Simulation summary

gas-phase dissociative electron attachment e⁻ + SiMe3Et → SiMe3 + C2H5⁻ by CCSD(T)//ωB97X-D3(BJ) (remark: not checked against measurements) => thermochemical threshold at 0 K 4.00 eV
the C54 TiSi2(001) / 28.8 O atoms per nm² / C54 TiSi2(001) junction, listed from the bottom up, close-packed rows parallel, with a the shortest axis and c the longest by PBEsol + Landauer transport (remark: the same calculation in r2SCAN missed its lab check on sharp joins of pure metals; an idealized interface; tunneling, so only an order of magnitude; its magnetic state is unsure; a lower structure may exist) => area-normalized resistance 723 fΩ m², 1 − T̄ (T̄ = mean electron transmission probability) 99.7 %, areal Landauer conductance 0.001379 ×10¹⁵ S/m²
a-Si3N4 with 4.3 NH2/nm² and 4.3 NH/nm², (tert-butylimido)tris(dimethylamido)tantalum adsorbed, 1.16 nm² cell by transition-state theory on optB88-vdW//r2SCAN+rVV10 (remark: not checked against measurements; crowded by its periodic images; one patch of a glass that a learned potential made; the slab has a lower form) => activation energy of non-dissociative desorption at 250 °C (Arrhenius) 1.25 eV, log10 of the rate coefficient for molecular desorption in s⁻¹ at 150 °C 4.4, log10 of the rate coefficient for molecular desorption in s⁻¹ at 250 °C 7.3, log10 of the rate coefficient for molecular desorption in s⁻¹ at 350 °C 9.2, log10 of the rate coefficient for molecular desorption in s⁻¹ at 450 °C 10.6
TiB2 (space group P6/mmm), Ag diffusing by the vacancy mechanism, on Ti's site, paired with a vacancy of Ti, rich limits set by the pure elements or spontaneous vacancies, ignoring other compounds by RPBE on r2SCAN geometries (remark: the same calculation in r2SCAN missed its lab check; may not be converged with the cell's size; diffusion in real samples may be far faster) => Q with thermal equilibrium vacancies (Ti-rich limit) 9.75 eV, Q with thermal equilibrium vacancies (B-rich limit) 6.65 eV
alpha-quartz SiO2 (space group P3_221), Cr interstitial by r2SCAN with HSE06 band edges (remark: a lower state may be missing; an unsure finite-size correction; such peaks were too low in GaN) => PL peak position for radiative electron capture by the +2 charge state 2.76 eV
gas-phase reaction Ta(NtBu)(NMe2)3 → Ta(NtBu)(NMe2)2 + NMe2 by a collision-limit estimate on PBE0-D3(BJ) (remark: not checked against measurements) => log10 of an upper bound on the high-pressure rate constant in s⁻¹ at 200 °C -19.8, log10 of an upper bound on the high-pressure rate constant in s⁻¹ at 300 °C -12.7, log10 of an upper bound on the high-pressure rate constant in s⁻¹ at 400 °C -7.8
cyclo[C(CH)CHCHCHCH]* + O* → cyclo[C(C)CHCHCHCH]* + OH* on Rh(111) by optB88-vdW//rev-vdW-DF2 (remark: not checked against measurements) => energy change of the surface reaction, each species adsorbed on its own 0.32 eV
Mo(110) (clean surface), reaction MoO2(acac)2 → C10H13MoO6* + H* (by C-H scission; MoO2(acac)2 = bis(acetylacetonato)dioxomolybdenum) at a full inhibitor layer of (dimethylamino)trimethylsilane (bound by SiMe3(NMe2) → SiC5H14N* + ½ H2; 2.0 per nm²), less one molecule per cell,, 1.54 nm² cell by rev-vdW-DF2//r2SCAN+rVV10 (remark: not checked against measurements; its electronic state is in doubt) => ETS relative to the separated reactants -4.92 eV, activation energy from the adsorbed state 0.19 eV, increase in TS energy caused by the inhibitor, relative to the uninhibited surface, each at its best site 0.91 eV, ΔE_rxn (separated reactants → adsorbed products) -5.53 eV
NiSi (space group Pnma), Si-site Cl by r²SCAN => ΔV_rel, 192-site supercell 7.8 Å3, d_min(defect–Ni) 2.22 Å, displacement of the Cl defect atom from its site center 0.29 Å, Bader charge of the Cl defect atom -0.57 e
ZrO2 with the monoclinic P21/c structure and dual cation substitution by Lu (12.5%) and Nb (12.5%), stress-free, one quasi-random Zr24Lu4Nb4O64 cell by r2SCAN+rVV10 => beta angle of the monoclinic unit cell 99.0 deg, average volume per cation 34.92 Å3
rock salt Al0.67Sc0.33N with La on 8.33% of the cation sites, stress-free, one quasi-random Al28Sc16La4N48 cell by PBEsol (remark: not checked against measurements) => a 4.362 Å
the bcc Mo(110) / L12 Zr3Al(111) junction, listed from the bottom up, matched at 18:4 surface cells, strained by up to 2.3%, close-packed rows parallel by LAK + Landauer transport (remark: the same calculation in r2SCAN missed its lab check on sharp joins of pure metals; an idealized interface) => area-normalized resistance 1.84 fΩ m², mean electron reflectivity seen from the lower Mo 71.8 %, mean reflection probability, electrons incident from upper Zr3Al 41.4 %, areal Landauer conductance 0.3075 ×10¹⁵ S/m²
rutile SnO2 (space group P4_2/mnm), Sn monovacancy, charge -1, spin 1/2, about C1 symmetry, nucleus: Sn with 6 O at 2.04 to 2.09 Å, 4.13 Å from the atom with the most spin by PBEsol on HSE06 geometries (remark: the state is in doubt; the isotropic part lacks core polarization) => isotropic component of the tin-119 hyperfine tensor 22.9 MHz, anisotropic ¹¹⁹Sn hyperfine coupling constant b (A∥ = a + 2b) -2.16 MHz
clean Si-Co-Si trilayer-terminated CoSi2(111), surface Si atom (bonded to 3 Co and 3 Si, and to O of the adsorbate; 0.1 Å below the adsorbate-free surface's top heavy atom) beside intact adsorbed Mo(CO)6, coverage 0.91 per nm² by PBEsol ΔSCF on r2SCAN+rVV10 geometries (remark: its lab check passed, but had no case like this; at best metastable, as a reacted form is lower) => Si 2p3/2 XPS peak position on a Fermi-referenced binding-energy scale calibrated with one measured line 100.03 eV, Si 2p3/2 binding energy shift relative to the substrate peak 0.46 eV
gas-phase dissociative ionization e⁻ + HfH(vinyl)3 → HfH(vinyl)2⁺ + C2H3 + 2 e⁻ by CCSD(T)//ωB97X-D3(BJ) (remark: not checked against measurements) => thermochemical threshold at 0 K 9.97 eV
the gas-phase dissociative ionization e⁻ + AlMe3(C2H4) → AlMe2(C2H4)⁺ + CH3 + 2 e⁻ by CCSD(T)//ωB97X-D3(BJ) (remark: not checked against measurements) => thermochemical threshold at 0 K 8.97 eV
Cu + Y system (two neutral atoms in free space), lowest electronic state found by scalar-relativistic r2SCAN => highest occupied molecular orbital (HOMO) energy at r = 1.2 Å -3.69 eV, highest occupied molecular orbital (HOMO) energy at r = 1.3 Å -3.64 eV, highest occupied molecular orbital (HOMO) energy at r = 1.4 Å -3.54 eV, highest occupied molecular orbital (HOMO) energy at r = 1.5 Å -3.40 eV, highest occupied molecular orbital (HOMO) energy at r = 1.6 Å -3.23 eV, highest occupied molecular orbital (HOMO) energy at r = 1.8 Å -3.43 eV
F ligand loss on Al/Ir-terminated IrAl(110) (Al(CH3CH(CH2)CH3)F2* → Al(CH3CH(CH2)CH3)F* + F*) by harmonic transition-state theory on rev-vdW-DF2 (remark: this method missed its lab check on barriers) => base-10 logarithm of the forward reaction rate constant in s⁻¹ at 200 °C 5.0, base-10 logarithm of the forward reaction rate constant in s⁻¹ at 300 °C 6.4, base-10 logarithm of the forward reaction rate constant in s⁻¹ at 400 °C 7.4, 300 °C reverse rate constant per site at unit coverages, log10(k/s⁻¹) 11.7, base-10 logarithm of the reactive sticking coefficient at 300 °C 0.0
gas-phase ligand-exchange TS for WOCl4 + Al(CH3)3 → WO(CH3)Cl3 + Al(CH3)2Cl, singlet path, step 2 of 2 by ωB97X-D3(BJ) => r_W–Cl (bond cleaved in the reaction) 2.87 Å, MBO(W–Cl) for the bond broken during the reaction 0.29, r_Al–C (bond cleaved in the reaction) 2.45 Å, MBO(Al–C) for the bond broken during the reaction 0.23, r(W–C) for the bond made in the reaction 2.23 Å, tungsten-carbon bond order from Mayer analysis for the bond that the reaction forms 0.88
the gas-phase ion-pair formation e⁻ + AlH3(PH3) → AlH3⁻ + PH3⁺ + e⁻ by PBE0-D3(BJ)//ωB97X-D3(BJ) (remark: not checked against measurements) => thermochemical threshold at 0 K 9.89 eV
amorphous InGaZnO4 cooled from the melt at 3 K/ps, O atom (neighbours Zn at 1.96 Å (which has 4 O), In at 2.04 Å (4 O), In at 2.13 Å (6 O), Zn at 2.15 Å (3 O); 2.62 Å from the defect) at an O vacancy (charge 0; the missing O was bonded to 1 In, 1 Ga and 2 Zn; nearest metals Zn at 1.7 Å, Ga at 1.8 Å, Zn at 2.3 Å, In at 2.4 Å and Zn at 2.9 Å), 1 eV broadening, energy scale calibrated to ZnO's measured peak by r2SCAN with half a core hole (remark: such values missed their lab check; a learned potential made the glass) => oxygen K-edge XAS onset (0.25 Mb cross-section threshold) 531.05 eV, O K-edge absorption centroid position in the 528–548 eV window 538.44 eV, 1st peak energy in O K-XANES (of 4 peaks) 531.8 eV, O K-edge XAS peak position (peak 2 of 4) 534.9 eV, energy of the 3rd of 4 peaks in the O K-edge XAS spectrum 537.4 eV, photon energy of the 4th of 4 absorption maxima at the oxygen K edge 539.7 eV
W(110) (clean surface), reaction MoCl5 → MoCl4* + Cl* at a full inhibitor layer of 3-hexyne (bound by hexyne → C6H9* + ½ H2; 3.4 per nm²), 1.48 nm² cell, gas at 10 Pa by transition-state theory on rev-vdW-DF2//r2SCAN+rVV10 (remark: not checked against measurements; each molecule is taken to wait as the bound ion; from a constrained structure, not a true saddle; the inhibitors move aside, over an unknown barrier; the top may be a constrained point on the way into the layer; with estimated vibrations) => log10(k_rev/s⁻¹) at 400 °C 8.6
COH adsorbed on the Si-terminated TaSi2(10-12) surface by rev-vdW-DF2 (remark: this method missed its lab check) => ΔEf (vs. CH4(g), H2O(g), H2(g)) 1.73 eV
substrate-free alpha-Al2O3 film (R-3c corundum) with (0001) orientation and 8 layers of cations, indexed on a 4.8 × 4.8 × 13.0 Å cell, at +2% biaxial strain, bare by r2SCAN+rVV10 (remark: this method missed its lab check) => interlayer relaxation between cation layers 1 and 2 relative to the bulk (numbered from the surface, averaged over both faces) -21.6 %, interlayer relaxation between cation layers 2 and 3 relative to the bulk (numbered from the surface, averaged over both faces) 3.3 %, interlayer relaxation between cation layers 3 and 4 relative to the bulk (numbered from the surface, averaged over both faces) 1.0 %, interlayer relaxation between cation layers 4 and 5 relative to the bulk (numbered from the surface, averaged over both faces) -0.7 %
Cu(111) (clean surface), reaction RuO4 → RuO3* + O* at a full inhibitor layer of 1,3-dimethylimidazol-2-ylidene (bound by IMe → C5H7N2* + ½ H2; 3.4 per nm²), less one molecule per cell,, 1.48 nm² cell, gas at 10 Pa by transition-state theory on rev-vdW-DF2//r2SCAN+rVV10 (remark: not checked against measurements; the inhibitors move aside, over an unknown barrier; the product can fall back, so it assumes a further step that takes 1 s; with estimated vibrations) => log10 of the net rate per site in s⁻¹ at 150 °C, ignoring competing reactions -4.9, log10 of the net rate per site in s⁻¹ at 250 °C, ignoring competing reactions -3.8, log10 of the net rate per site in s⁻¹ at 350 °C, ignoring competing reactions -3.1
substitutional Zn on the Ru site at the Σ5(310)[001] symmetric tilt grain boundary of CsCl-type RuAl, 1.18 solute atoms per nm² by r2SCAN + Landauer transport (remark: this method missed its lab check on pure metals' clean boundaries; may not be converged) => solute-induced increase in specific grain boundary resistance -0.21 fΩ m², area-normalized resistance 2.18 fΩ m², 1 − T̄ (T̄ = mean electron transmission probability) 74.0 %, areal Landauer conductance 0.3397 ×10¹⁵ S/m²
loss of Cl from Al(CH3CH(CH2)CH3)3Cl* to form Al(CH3CH(CH2)CH3)3* + Cl* on the Al3Sc(111) facet with a mixed aluminum–scandium top layer by optB88-vdW//rev-vdW-DF2 (remark: the same calculation in rev-vdW-DF2 missed its lab check; only an estimate, as no saddle converged) => forward barrier Ea,fwd, referenced to the adsorbed reactant 0.21 eV
Al in place of one Co atom 3.0 Å below the Co/Si-terminated CoSi(100) surface by rev-vdW-DF2 => perpendicular height of aluminum measured from the outermost atoms of the clean surface -2.89 Å, distance of Al from the ideal lattice position 0.18 Å, nearest-neighbor Al–Co distance 2.48 Å, nearest-neighbor Al–Si distance 2.48 Å, Bader charge on Al 2.00 e, Δr_max (host atoms) 0.35 Å
gas-phase reaction Al(acac)3 + NH3 → Al(NH2)(acac)2 + Hacac, acac: acetylacetonato by transition-state theory on ωB97M-V (remark: not checked against measurements; the saddle lies below the separated products; the barrier from the reactants' complex may be much higher) => decadic logarithm of the rate per molecule (s⁻¹) at T = 200 °C with 100 Pa of the co-reactant -12.2, decadic logarithm of the rate per molecule (s⁻¹) at T = 300 °C with 100 Pa of the co-reactant -9.6, decadic logarithm of the rate per molecule (s⁻¹) at T = 400 °C with 100 Pa of the co-reactant -7.8
Cl adsorbed on clean Ge(100)-p(2×2) with tilted dimers, 12.5 atoms/nm², removal of one surface atom as GeCl4(g), 1.28 nm² cell by r2SCAN+rVV10 (remark: not checked against measurements; a rebuilt layer, which a real surface needn't reach; an upper bound) => lowest-energy removal cost among the sites examined, any ligands taken off the surface 2.18 eV
rutile TiO2 with 2 Ti replaced by Sc and 2 interstitial hydrogen in a supercell of 8 formula units, lowest arrangement found, stress-free, space group P1 by DD-PBE0 on r2SCAN+rVV10 geometries (remark: not checked against measurements) => calculated energy gap 4.08 eV
amorphous InGaZnO_x (In/Ga/Zn molar ratio 1/3/2), O atom (bonded to 2 Ga and 1 Zn; 3.49 Å from the defect) at interstitial H (charge +1; as a hydroxyl; nearest metals Zn at 2.5 Å, In at 2.5 Å, Ga at 2.5 Å, Zn at 2.6 Å and In at 2.7 Å) by r²SCAN (remark: such values missed their lab check; a learned potential made the glass) => electric quadrupole coupling constant C_Q of the O-17 nucleus 3.47 MHz, quadrupolar asymmetry 0.10